{"formula": "BaRu2C2", "sg": "Fddd", "xc": "r²SCAN", "occupation n_5p per Ba atom": 5.9, "band center ε_5p − E_F of occupied Ba states [eV]": -13.33, "occupation n_4d per Ru atom": 7.2, "band center ε_4d − E_F of occupied Ru states [eV]": -3.24, "occupation n_2p per C atom": 3.2, "band center ε_2p − E_F of occupied C states [eV]": -4.56}
{"formula": "Ba2OSe", "sg": "Pmn2_1", "xc": "r2SCAN+rVV10", "occupation n_5p per Ba atom": 5.9, "barium 5p band centre (filled states only, valence band top at zero) [eV]": -11.89, "occupation n_2p per O atom": 5.4, "oxygen 2p band centre (filled states only, valence band top at zero) [eV]": -1.43, "occupation n_4p per Se atom": 5.4, "selenium 4p band centre (filled states only, valence band top at zero) [eV]": -1.06}
{"formula": "BiTaF8", "sg": "P2_1/m", "xc": "r2SCAN+rVV10", "occupation n_6s per Bi atom": 1.9, "bismuth 6s band centre (filled states only, valence band top at zero) [eV]": -6.73, "occupation n_6p per Bi atom": 0.9, "bismuth 6p band centre (filled states only, valence band top at zero) [eV]": -3.74, "occupation n_5d per Ta atom": 2.0, "tantalum 5d band centre (filled states only, valence band top at zero) [eV]": -4.54}
{"formula": "PdPt5Sn2", "sg": "Pbam", "xc": "r²SCAN", "occupation n_4d per Pd atom": 9.3, "band center ε_4d − E_F of occupied Pd states [eV]": -3.15, "occupation n_5d per Pt atom": 9.1, "band center ε_5d − E_F of occupied Pt states [eV]": -3.41, "occupation n_5s per Sn atom": 1.4, "band center ε_5s − E_F of occupied Sn states [eV]": -8.15}
{"formula": "Mg2ZnBi2", "sg": "Ibam", "xc": "r2SCAN+rVV10", "occupation n_3d per Zn atom": 10, "band center ε_3d − E_F of occupied Zn states [eV]": -7.87, "occupation n_6s per Bi atom": 1.9, "band center ε_6s − E_F of occupied Bi states [eV]": -11.08, "occupation n_6p per Bi atom": 4.5, "band center ε_6p − E_F of occupied Bi states [eV]": -2.64}
{"formula": "Ba2Pd6Bi", "sg": "C2/m", "xc": "r²SCAN", "occupation n_5p per Ba atom": 6.0, "band center ε_5p − E_F of occupied Ba states [eV]": -13.25, "occupation n_4d per Pd atom": 9.5, "band center ε_4d − E_F of occupied Pd states [eV]": -2.50, "occupation n_6s per Bi atom": 1.7, "band center ε_6s − E_F of occupied Bi states [eV]": -11.37}
{"formula": "half-Heusler HoPtSb", "xc": "r²SCAN", "occupation n_5d per Ho atom": 2.2, "holmium 5d band centre (filled states only, valence band top at zero) [eV]": -3.14, "occupation n_5d per Pt atom": 9.0, "platinum 5d band centre (filled states only, valence band top at zero) [eV]": -3.92, "occupation n_5s per Sb atom": 1.5, "antimony 5s band centre (filled states only, valence band top at zero) [eV]": -10.24}
{"formula": "Hf2Te", "sg": "C2/m", "xc": "r²SCAN", "occupation n_5d per Hf atom": 3.1, "band center ε_5d − E_F of occupied Hf states [eV]": -1.90, "occupation n_5s per Te atom": 1.7, "band center ε_5s − E_F of occupied Te states [eV]": -12.52, "occupation n_5p per Te atom": 4.3, "band center ε_5p − E_F of occupied Te states [eV]": -4.21}
{"formula": "WMo2", "sg": "C2/m", "xc": "r²SCAN", "occupation n_5d per W atom": 4.8, "band center ε_5d − E_F of occupied W states [eV]": -3.15, "occupation n_4d per Mo atom": 5.2, "band center ε_4d − E_F of occupied Mo states [eV]": -3.04}
{"formula": "K2CuF4", "sg": "I4/mmm", "xc": "r2SCAN+U", "occupation n_3p per K atom": 6.0, "potassium 3p band centre (filled states only, valence band top at zero) [eV]": -11.93, "occupation n_3d per Cu atom": 9.1, "copper 3d band centre (filled states only, valence band top at zero) [eV]": -3.59, "occupation n_2p per F atom": 5.8, "fluorine 2p band centre (filled states only, valence band top at zero) [eV]": -3.38}
{"formula": "PdPt2Bi", "sg": "Imma", "xc": "r²SCAN", "occupation n_6p per Bi atom": 2.9, "band center ε_6p − E_F of occupied Bi states [eV]": -4.92}
{"formula": "MgMnSc4S8", "sg": "R3m", "xc": "r²SCAN", "occupation n_3d per Mn atom": 5.3, "manganese 3d band centre (filled states only, valence band top at zero) [eV]": -2.48, "occupation n_3d per Sc atom": 1.5, "occupation n_3p per S atom": 5.0, "sulfur 3p band centre (filled states only, valence band top at zero) [eV]": -2.74}
{"formula": "YbYSe3", "sg": "Cmcm", "xc": "r2SCAN+rVV10", "occupation n_5d per Yb atom": 2.0, "occupation n_4f per Yb atom": 13.4, "band center ε_4f − E_F of occupied Yb states [eV]": -1.37, "occupation n_4d per Y atom": 1.8, "occupation n_4p per Se atom": 4.6, "band center ε_4p − E_F of occupied Se states [eV]": -2.10}
{"formula": "C22H18Cl4O4", "sg": "C2/m", "xc": "r2SCAN+rVV10", "occupation n_3p per Cl atom": 5.0, "chlorine 3p band centre (filled states only, valence band top at zero) [eV]": -4.20}
{"formula": "Ba11Ir4O24", "sg": "I41/a", "xc": "r²SCAN", "occupation n_5p per Ba atom": 5.9, "barium 5p band centre (filled states only, valence band top at zero) [eV]": -11.23, "occupation n_5d per Ir atom": 6.0, "iridium 5d band centre (filled states only, valence band top at zero) [eV]": -5.27, "occupation n_2p per O atom": 5.1, "oxygen 2p band centre (filled states only, valence band top at zero) [eV]": -2.52}
{"formula": "CaLaCuTe3", "sg": "Cmcm", "xc": "r2SCAN+rVV10", "occupation n_5d per La atom": 2.0, "occupation n_4f per La atom": 0.2, "lanthanum 4f band centre (filled states only, valence band top at zero) [eV]": -1.34, "occupation n_3d per Cu atom": 9.8, "copper 3d band centre (filled states only, valence band top at zero) [eV]": -2.05, "occupation n_5s per Te atom": 1.7}
{"formula": "La3EuZr4O14", "sg": "R-3m", "xc": "r²SCAN", "occupation n_4f per Eu atom": 6.2, "europium 4f band centre (filled states only, valence band top at zero) [eV]": -0.81, "occupation n_4d per Zr atom": 1.7, "zirconium 4d band centre (filled states only, valence band top at zero) [eV]": -2.90, "occupation n_2p per O atom": 4.9, "oxygen 2p band centre (filled states only, valence band top at zero) [eV]": -1.88}
{"formula": "Sc2AgAu2Zn3", "sg": "P-4m2", "xc": "r²SCAN", "occupation n_3d per Sc atom": 2.2, "band center ε_3d − E_F of occupied Sc states [eV]": -2.23, "occupation n_4d per Ag atom": 9.8, "band center ε_4d − E_F of occupied Ag states [eV]": -5.36, "occupation n_5d per Au atom": 9.6, "band center ε_5d − E_F of occupied Au states [eV]": -5.13}
{"formula": "Sn6SbTe3S2", "sg": "C2/m", "xc": "r2SCAN+rVV10", "occupation n_5s per Sn atom": 1.8, "band center ε_5s − E_F of occupied Sn states [eV]": -6.29, "occupation n_5p per Sn atom": 1.9, "occupation n_5s per Sb atom": 1.6, "band center ε_5s − E_F of occupied Sb states [eV]": -9.36, "occupation n_5p per Sb atom": 3.5}
{"formula": "Sr2IrCuGa4", "sg": "Amm2", "xc": "r²SCAN", "occupation n_4p per Ga atom": 2.4, "band center ε_4p − E_F of occupied Ga states [eV]": -2.84}
{"formula": "ScNi5Ge2", "sg": "Immm", "xc": "r²SCAN", "occupation n_3d per Sc atom": 1.9, "band center ε_3d − E_F of occupied Sc states [eV]": -2.37, "occupation n_3d per Ni atom": 8.9, "band center ε_3d − E_F of occupied Ni states [eV]": -2.12, "occupation n_4s per Ge atom": 1.5, "band center ε_4s − E_F of occupied Ge states [eV]": -9.82}
{"formula": "CuAsSe", "sg": "Pbcn", "xc": "r²SCAN", "occupation n_3d per Cu atom": 9.7, "copper 3d band centre (filled states only, valence band top at zero) [eV]": -2.83, "occupation n_4s per As atom": 1.7, "arsenic 4s band centre (filled states only, valence band top at zero) [eV]": -11.95, "occupation n_4p per As atom": 3.2, "occupation n_4p per Se atom": 4.6}
{"formula": "Cr(OH)3", "sg": "R-3", "xc": "r2SCAN+U", "occupation n_3d per Cr atom": 4.0, "chromium 3d band centre (filled states only, valence band top at zero) [eV]": -2.15, "occupation n_2p per O atom": 5.0, "oxygen 2p band centre (filled states only, valence band top at zero) [eV]": -4.02, "occupation n_1s per H atom": 0.3, "hydrogen 1s band centre (filled states only, valence band top at zero) [eV]": -6.52}
{"formula": "Rh4PtZn5", "sg": "P4/mmm", "xc": "r²SCAN", "occupation n_4d per Rh atom": 8.7, "band center ε_4d − E_F of occupied Rh states [eV]": -1.94, "occupation n_5d per Pt atom": 9.3, "band center ε_5d − E_F of occupied Pt states [eV]": -3.28, "occupation n_3d per Zn atom": 10, "band center ε_3d − E_F of occupied Zn states [eV]": -6.80}
{"formula": "ScPdGa2", "sg": "Pnma", "xc": "r²SCAN", "occupation n_4p per Ga atom": 2.3, "band center ε_4p − E_F of occupied Ga states [eV]": -3.22}
{"formula": "Y5Co2Sb", "sg": "Fmmm", "xc": "r²SCAN", "occupation n_4d per Y atom": 2.1, "band center ε_4d − E_F of occupied Y states [eV]": -1.72, "occupation n_3d per Co atom": 7.8, "band center ε_3d − E_F of occupied Co states [eV]": -1.96, "occupation n_5s per Sb atom": 1.5, "band center ε_5s − E_F of occupied Sb states [eV]": -9.94}
{"formula": "BaIrAgGa2", "sg": "P4/mmm", "xc": "r²SCAN", "occupation n_5p per Ba atom": 5.9, "band center ε_5p − E_F of occupied Ba states [eV]": -14.50, "occupation n_5d per Ir atom": 8.1, "band center ε_5d − E_F of occupied Ir states [eV]": -3.20, "occupation n_4d per Ag atom": 9.9, "band center ε_4d − E_F of occupied Ag states [eV]": -4.83}
{"formula": "Li2B12H12", "sg": "P2_1/c", "xc": "r²SCAN", "occupation n_2p per B atom": 2.5, "boron 2p band centre (filled states only, valence band top at zero) [eV]": -2.33, "occupation n_1s per H atom": 1.0, "hydrogen 1s band centre (filled states only, valence band top at zero) [eV]": -2.51}
{"formula": "Hf2FeAu", "sg": "P4/mmm", "xc": "r²SCAN", "occupation n_5d per Hf atom": 3.1, "band center ε_5d − E_F of occupied Hf states [eV]": -2.49, "occupation n_3d per Fe atom": 6.9, "band center ε_3d − E_F of occupied Fe states [eV]": -1.96, "occupation n_5d per Au atom": 9.5, "band center ε_5d − E_F of occupied Au states [eV]": -5.47}
{"formula": "Ag2HgSnBr6", "sg": "R3", "xc": "r2SCAN+rVV10", "occupation n_4d per Ag atom": 9.9, "silver 4d band centre (filled states only, valence band top at zero) [eV]": -2.49, "occupation n_5d per Hg atom": 10, "mercury 5d band centre (filled states only, valence band top at zero) [eV]": -6.52, "occupation n_5s per Sn atom": 1.9, "tin 5s band centre (filled states only, valence band top at zero) [eV]": -5.26}
{"formula": "LaPd2Ge2", "sg": "I4/mmm", "xc": "r²SCAN", "occupation n_4s per Ge atom": 1.4, "band center ε_4s − E_F of occupied Ge states [eV]": -8.94, "occupation n_4p per Ge atom": 2.8, "band center ε_4p − E_F of occupied Ge states [eV]": -3.08}
{"formula": "Rb2GdInO4", "sg": "P-3m1", "xc": "r²SCAN", "occupation n_5s per In atom": 0.6, "indium 5s band centre (filled states only, valence band top at zero) [eV]": -4.27, "occupation n_5p per In atom": 0.8, "indium 5p band centre (filled states only, valence band top at zero) [eV]": -2.45, "occupation n_2p per O atom": 5.0, "oxygen 2p band centre (filled states only, valence band top at zero) [eV]": -1.44}